Calculated properties

crystal	symmetry	method	result
monoclinic ZrLi$_{2}$Se$_{3}$	C2/m, monoclinic	DFT (r2SCAN)	m$_{e}$* 0.60 m₀
monoclinic Pt$_{2}$Te	C2/m, monoclinic	DFT (r2SCAN)	real dielectric function ε$_{1}$(633 nm) -8.1; Im(ε) at 633 nm 21
tetragonal PtPdSr$_{2}$	P4/mmm, tetragonal	DFT (r2SCAN)	NN Sr–Pt separation 3.16 Å; NN Sr–Pd separation 3.21 Å
monoclinic WBaN$_{3}$	P2$_{1}$/c, monoclinic	r²SCAN + SOC	SOC-induced valence-band spin splitting 0.00 meV; k-linear spin-splitting coefficient of the valence band 0.00 eV Å; spin splitting of the conduction band 0.00 meV; conduction-band spin-splitting coefficient α 0.00 eV Å
orthorhombic AgIrMg$_{4}$La$_{2}$	Amm2, orthorhombic	DFT (r2SCAN)	CIELAB lightness L* 81; color coordinate a* 1; yellowness (b*) 2; CIE 1976 a,b chroma 2
C3H9ClN2O2	P21	r²SCAN + SOC	SOC-induced valence-band spin splitting 0.00 meV; spin splitting of the conduction band 1 meV
orthorhombic CdRaF$_{4}$	Cmc2$_{1}$, orthorhombic	r²SCAN shifted to the HSE06 gap	index of refraction along a at a wavelength of 589 nm 1.56; n$_{b}$(589 nm) 1.55; refractive index along the c axis at 589 nm 1.55
monoclinic Al$_{13}$Ru$_{4}$	C2/m, monoclinic	DFT (r2SCAN)	K$_{0}$ 142 GPa